First-principles data

Task: estimate the RPA@r²SCAN result for B2Al2NP3 (C2, no. 5).
Answer: formation energy -0.51 eV per atom